First-principles data

With HSE, we obtain for Be2GaAlO5 (C2) a calculated direct gap E_g^dir of 6.53 eV.